Calculated properties

Within r2SCAN+rVV10, Si(nPr)Cl3 adsorbed on α-cristobalite SiO2(101) with 2.4 OSiMe3 and 2.4 OH per nm² (molecularly adsorbed at 0.61 per nm²) (remark: one of several forms of this termination) is found to have a shortest intermolecular-type (nonbonded) H···H distance, adsorbed species to surface of 2.15 angstrom and a largest Δr(Si–Cl) upon adsorption of 0.011 angstrom.
the Σ39 (752)[-111] symmetric tilt grain boundary in bcc W was studied in DFT (r2SCAN) (remark: this method missed its lab check), where its interfacial energy of the grain boundary equals 2.730 J/m^2 and its ΔV/A equals 0.32 angstrom.
Within RPBE, a dangling bond on an N atom bonded to three Ga, near Si3N4/polar-GaN interfaces (0.8 Å into the GaN from interface 2, the N face, (000-1), of GaN against Si3N4, total charge 0, reaction: N• + H2 → N-H + H) (remark: one path at one site in one model; the released atom ends up bonded, not free; the start is hardly a minimum; the reactants have a lower arrangement; no saddle lies above both ends; not checked against measurements) is found to have a forward reaction barrier of 0.00 eV.
Within ωB97M(2)//PBE0-D3(BJ), the gas-phase reaction CH3N(CH3)CHO → CH3N(CH3)CO + H (remark: not checked against measurements) is found to have a ΔHr(T = 298 K) of 393.8 kJ mol⁻¹.
Within rev-vdW-DF2, the reaction Rh(EtCp)(chd)* → Rh(cyclo[C(CHCH3)CHCHCHCH])(chd)* + H* on Rh(111) precovered with 10.2 H per nm² (1.57 nm² cell, chd: 1,3-cyclohexadiene) (remark: this method missed its lab check on clean surfaces' barriers) is found to have an Ea from the adsorbed reactant of 0.35 eV and a ΔETS relative to the clean surface (gas-phase reference for both) of 0.21 eV.
Within PBE0-D3(BJ)/SMD//B3LYP-D4 with no outer waters, the aqueous conversion of [SbF3(H2O)2] (roughly square pyramidal, singlet) to [SbF3(H2O)] (seesaw, singlet) (atom balance closed with H2O(liq)) (remark: not checked against measurements) is found to have a standard Gibbs energy difference (products − reactants) at 25 °C of -6.9 kJ mol⁻¹.
Within r2SCAN-D4//ωB97X-D3(BJ), the gas-phase EI fragmentation MoF2Cl3 + e⁻ → [MoFCl3]⁺ + F + 2e⁻ (remark: not checked against measurements) is found to have a thermodynamic threshold energy at 0 K of 12.55 eV.
Within r2SCAN with semicore states, an O atom (bonded to 2 In and 1 Ga at 1.81 to 2.09 Å) in amorphous In-Ga oxide (In:Ga = 3:1) (defect-free, quenched sample 1) (remark: such values missed their lab check; a learned potential made the glass) is found to have a ¹⁷O QCC (C_Q) of 5.66 MHz.
Within ωB97M-V//ωB97X-D3(BJ), the gas-phase EI fragmentation CrO2Cl2 + e⁻ → [CrO2Cl]⁺ + Cl + 2e⁻ (remark: not checked against measurements) is found to have a thermodynamic threshold energy at 0 K of 13.55 eV.
An inhibitor layer of butylphosphonic acid (bound by BuPO3H2 → PC4H10O3* + H*) on AlN(0001) slab in which three of every four top aluminum atoms carry NH2 and the fourth carries NH3 (in-plane cell area 1.00 nm², areal density of 1.0 molecules/nm²) was studied in r2SCAN+rVV10 (remark: one edge is a state of the slab's back; the polar slab has an unscreened field; this layer may not form), where its absolute energy of the slab's highest occupied level (vs. vacuum) equals -5.71 eV and its LUMO energy of the slab relative to the vacuum level equals -3.04 eV.
Within hybrid DFT (HSE06), interstitial oxygen in amorphous indium gallium oxide (In:Ga = 1:1) (at a site where it rests at charge 0 as a peroxide ion, with O bonded to In at 2.19 Å, In at 2.24 Å, Ga at 2.33 Å, and O bonded to Ga at 1.87 Å, In at 2.36 Å, Fermi level at the conduction band minimum, against ½O2) (remark: a learned potential made the glass; not checked against measurements, and a related check on crystals missed; a single hole may be bound too weakly; one site in one model) is found to have a ΔEf (charge -1) of 0.51 eV.
Within rev-vdW-DF2, monoclinic hafnium fluoride (remark: has imaginary modes) is found to have a maximum phonon frequency without non-analytical term correction (NAC) of 687 cm⁻¹, a zero-point vibrational energy (ZPVE) of 0.053 eV atom⁻¹ and a vibrational entropy S_vib(298 K), per mol f.u. of 117.4 J/(mol K).
a single interstitial In atom in a-SiBCN:H with 8% H (charge +1 e, most stable site in each amorphous cell, cell-averaged) was studied in DFT (r2SCAN) (remark: the glass is a bond-switching model; the guest binds to a flaw of the glass in some cells), where its Bader charge on the In atom equals 0.74 e and its net magnetic moment (spin) equals 0 μB.
An O atom (neighbours Ga at 1.85 Å (which has 4 O), Zn at 1.87 Å (3 O), Ga at 2.13 Å (5 O), In at 2.28 Å (6 O)) in reduced-density amorphous InGaZnO4 (ρ = 5.53 g cm⁻³) (defect-free, melt-quenched sample 3) was studied in r2SCAN ΔSCF (remark: not checked against measurements; a learned potential made the glass), where its ΔEB(O 1s) with respect to the pristine-film O average equals 0.28 eV.
Within r2SCAN molecular dynamics, the recoil ejection of OH from the surface of hydroxylated monoclinic HfO2(001), with 7.6 bridging OH per nm² (one run with OH recoiling as a unit at an initial 7.952 eV along the outward normal, bound to the surface by 2 O–Hf bonds, its O starting 0.51 Å below the uppermost atom, 1.06 nm² supercell at 0 K) is found to have a sphere-integrated magnetic moment on the OH fragment after 5.79 fs of 0.00 μB, a sphere-integrated magnetic moment on the OH fragment after 12.15 fs of 0.00 μB, a sphere-integrated magnetic moment on the OH fragment after 19.34 fs of 0.00 μB, a sphere-integrated magnetic moment on the OH fragment after 26.09 fs of 0.00 μB, a sphere-integrated magnetic moment on the OH fragment after 35.02 fs of 0.00 μB and a sphere-integrated magnetic moment on the OH fragment after 45.38 fs of 0.30 μB.
the gas-phase dissociation PH2(NEt2) → PH2 + NEt2 was studied in ωB97M-V//ωB97X-D3(BJ) (remark: not checked against measurements), where its BDE at 0 K equals 2.77 eV.